HSE06 run on orthorhombic K3InP2 (Ibam) finished: calculated electronic band gap = 1.63 eV
HSE06 run on BaCa3(CO3)4 (R32) finished: calculated electronic band gap = 6.72 eV
HSE06 run on orthorhombic K2Ag2ZrS4 (C222) finished: calculated electronic band gap = 2.85 eV
HSE06 run on RbAs4F13 (I-4) finished: calculated electronic band gap = 6.93 eV